formula  symmetry  case  theory  C_Q(⁶⁹Ga) [MHz]  net spin within the atom's Voronoi cell [electrons]
wurtzite GaN  P63mc  Mn on Ga's site next to Zn on Ga's site, charge +1, spin 1, about Cs symmetry, nucleus: Ga with 4 N at 1.93 to 2.03 Å, 3.2 Å from the atom with the most spin  PBEsol on HSE06 geometries  24.6  0.008